Calculated properties

| crystal | space group | system | method | remark | result | experiment |
|---|---|---|---|---|---|---|
| monoclinic PdTaNbS<sub>6</sub> | #8 | neutral H<sub>i</sub>, 27-site supercell, all Δμ = 0 relative to the elemental phases | DFT (LDA) | doubtful: it includes the strain energy of another functional's geometry | defect formation energy -0.27 eV | - |
| (0001) α-quartz SiO<sub>2</sub> surface | #154 | thickness t = 9.1 Å | revPBE | - | EA 4.33 eV | SiO2 (phase not stated): electron affinity 0.9 eV |
| PtNi<sub>2</sub> | - | slab cut parallel to the (110) plane, parent-cubic {100} orientation, with a thickness of about 8 Å | DFT (LDA) | - | DOS near E<sub>F</sub> (about ±0.2 eV) 1.786 states/eV per atom; spin polarization around the Fermi energy -56.32 %; largest single-site spin moment (m<sub>max</sub>) 0.675 Bohr magnetons | - |
| tetragonal RhCuAl<sub>4</sub> | #97 | neutral V<sub>Cu</sub>, 24-site supercell | DFT-PBE | - | DOS near E<sub>F</sub> (about ±0.4 eV) 0.442 states/eV per atom | - |
| (11-20) trigonal ordered In<sub>0.5</sub>Ga<sub>0.5</sub>N surface | #156 | thickness t = 5.0 Å | HSE06@PBE | - | EA 4.49 eV | - |
| cubic Ti<sub>3</sub>AlN<sub>4</sub> | #215 | neutral Ti<sub>Al</sub>, 32-site supercell | DFT-PBEsol | - | DOS near E<sub>F</sub> (about ±0.4 eV) 0.474 states/eV per atom | - |
| GeSi2C2Sn | P3m1 | (11-20) surface, 7.1 Å film | DFT-PBE | - | surface formation energy 0.85 J/m^2 | - |
| (10-10) epsilon-TaN surface | #189 | thickness t = 15.1 Å | MACE-MPA-0 (machine-learned potential) | - | surface formation energy 2.67 J/m^2 | - |
| monoclinic In<sub>3</sub>Ga<sub>2</sub>AlAs<sub>6</sub> | #8 | neutral O<sub>i</sub>, 36-site supercell, all Δμ = 0 relative to the elemental phases | DFT-PBE | - | defect formation energy -1.69 eV | - |
| orthorhombic PtPdSi<sub>2</sub> | #31 | - | AM05 | doubtful: it includes the strain energy of another functional's geometry | enthalpy of formation -0.71 eV per atom | - |
| (11-20) trigonal Cs<sub>2</sub>NaBr<sub>3</sub> surface | #164 | thickness t = 9.5 Å | DFT-PBEsol | - | average nearest-neighbor distance ⟨d<sub>NN</sub>⟩ 3.191 Å; film thickness (nucleus to nucleus) 7.773 Å; shortest interatomic contact 2.835 Å | - |
| trigonal SnSi<sub>2</sub>CGe<sub>2</sub> | #156 | Al<sub>Sn</sub>, 1 of 4 replaced | DFT (LDA) | doubtful | energy of substitution -0.77 eV | - |
| monoclinic BiSbTe<sub>3</sub> | #10 | isolated sheet, layer count 2 | PET-MAD-S 1.6+D3(BJ) (machine-learned potential) | - | cleavage energy 0.35 J/m^2 | - |
| ZrSnS3Se | P3m1 | neutral S-on-Sn antisite, 24-atom cell, from the pure elements | r²SCAN+D3(BJ) | - | defect formation energy 3.20 eV | - |
| (010) orthorhombic CaSn surface | #63 | thickness t = 16.9 Å | DFT (LDA) | - | average nearest-neighbor distance ⟨d<sub>NN</sub>⟩ 3.035 Å; film thickness (nucleus to nucleus) 14.09 Å; shortest interatomic contact 2.881 Å | - |
| (11-20) rhombohedral ordered HgS<sub>0.5</sub>Te<sub>0.5</sub> surface | #160 | thickness t = 4.3 Å | DFT (LDA) | - | VBM depth below vacuum 5.37 eV | - |
| LaIrSi3 | I4mm | neutral Si vacancy (4-fold site), 25-atom cell, from the pure elements | BLYP | doubtful: it includes the strain energy of another functional's geometry | defect formation energy 1.11 eV | - |
| Ga2Sc5InN8 | P1 | - | DFT-PBE | - | conduction-band effective mass 0.30 m₀ | - |
| (0001) Te-I surface | - | thickness t = 5.9 Å | DFT-r2SCAN | - | calculated VBM–CBM gap 0.33 eV | bulk Te (P3121): band gap 0.33 eV |
| trigonal TaZrN | #157 | - | DFT-r2SCAN | - | DOS near E<sub>F</sub> (about ±0.4 eV) 0.407 states/eV per atom | - |
| bcc Fe | #229 | neutral H<sub>i</sub>, 32-site supercell | DFT-r2SCAN | - | displacement d<sub>max</sub> of the most displaced host atom 0.071 Å | - |
| (110) tetragonal RuFe<sub>2</sub>Ni surface | #123 | thickness t = 6.3 Å | AM05 | doubtful: it includes the strain energy of another functional's geometry | surface formation energy 2.66 J/m^2 | - |
| (110) cubic TlAs surface | #216 | thickness t = 9.0 Å | DFT-PBE | - | EA 4.40 eV | - |
| (010) orthorhombic SnSi<sub>2</sub> surface | #44 | 6.2 Å film with H-terminated surfaces | HSE06@PBE | - | calculated smallest direct gap 1.715 eV | - |